Computed values

Compound	Space group	Case	Method	Remark	Result
Au2InSn	R3m	-	r2SCAN+D3(BJ)-ATM	-	ΔE$_f$ -0.10 eV/atom
CuNbO$_3$	C2/m	+1.5% biaxial strain in the (100) plane	DFT (r2SCAN)	without LO-TO splitting	highest phonon wavenumber at q = 0 (without LO–TO splitting) 886 cm⁻¹
ordered In$_{0.25}$Al$_{0.75}$Bi	P3m1	-	DFT (PBEsol)	-	elastic stiffness coefficient c$_{44}$ 15.85 GPa; Voigt-Reuss-Hill Poisson ratio ν$_{VRH}$ 0.298; speed of sound (longitudinal, polycrystalline) 3.230 km/s; shear sound speed (polycrystalline) 1.732 km/s; θ$_D$^el 178.8 K
NaBiHf$_2$O$_6$	R3	+2% uniaxial strain along [11-20]	DFT (r2SCAN)	without LO-TO splitting	highest phonon wavenumber at q = 0 (without LO–TO splitting) 793 cm⁻¹